Simulation summary

At the r²SCAN level, AlY2Ge2 (P4/mbm) shows a heat of formation of -0.80 eV atom⁻¹.